Calculated properties

compound  case  functional  remark  formation energy with Fermi level in mid gap [eV]  most stable charge with Fermi level in mid gap [e]
ferroelectric lithium metatantalate  interstitial silicon atom (Si$_\text{i}$), using elemental reference phases for the atomic chemical potentials  rev-vdW-DF2 with HSE06 band edges  a lower state may be missing; the guest may have taken a host atom's site; not checked against measurements  -3.46  4